When GaBNAs [Pmm2] is calculated with GGA-PBEsol, the theoretical bandgap energy is 0.00 eV. When LiAgB2Si2 [P-3m1] (at 6 GPa) is calculated with WC, the theoretical bandgap energy is 0.00 eV. We ran PW91 on ordered Sn0.5Ge0.5 [Pmma] (+0.75% shear strain between [100] and [010]) and found that its theoretical bandgap energy is 0.00 eV. We ran GGA-PBEsol on Pb2Sb2Te5 [Cm] (remark: doubtful) and found that its theoretical bandgap energy is 0.00 eV.